First-principles data

When bare Al(111) following oxygen adsorption, 29.0 × 10¹⁴ cm⁻² O added (cell area 0.83 nm²) is calculated with r2SCAN+rVV10 (remark: a rebuilt layer, which a real surface needn't reach; from a provisional projection), the bond-averaged O–Al ICOHP for added O with 4-fold Al coordination and at least one bonded Al more than 0.6 Å above it is -4.52 eV and the average O-Al bond order (ICOBI) for added O bonded to 4 Al (at least one of them more than 0.6 Å above the O) is 0.40.